Simulation summary

## Mg2Ir5Pt5Zn8 in P4/mmm
r²SCAN results
ρ: 14.87 g cm⁻³
atomisation energy per atom: 4.43 eV per atom
D(E_F): 0.28 per eV per atom

## OH3F in R3m
PBE results
ρ: 1.33 g cm⁻³
E_compound − E_competing phases: -15 meV/atom
atomisation energy per atom: 3.52 eV per atom